Simulation summary

| formula | space group | method | remark | result |
|---|---|---|---|---|
| Sc₃SiC | Pm3̄m, #221 | DFT-r2SCAN | - | elastic constant C11 267 GPa; elastic constant C12 37.4 GPa; elastic constant C44 82.4 GPa |
| Ni₂ZnP | Pnma, #62 | DFT-r2SCAN | - | plasma frequency ωp 3.08 eV; r.m.s. Fermi speed 4.16 ×10⁵ m/s; ρλ 22.8 ×10⁻¹⁶ Ω m²; minimum unscreened plasma frequency 2.72 eV; ħω_p (max) 3.43 eV; resistivity–mean free path product along the best axis 18.7 ×10⁻¹⁶ Ω m² |
| C₁₂H₁₂Ho₂N₂O₁₆ | P1̄, #2 | DFT-HSE06 | 4f levels left out | calculated Eg^dir 4.87 eV |
| KAgThCl₆ | P3̄1c, #163 | r²SCAN+rVV10 | - | average Bader volume of K 21.4 Å³; average Bader volume of Ag 19.4 Å³; average Bader volume of Th 20.1 Å³; average Bader volume of Cl 35.2 Å³ |